First-principles data

Q: What does r²SCAN give for Hf3SnO8 in Cmmm?
A: The average volume per atom is 10.7 Å^3/atom.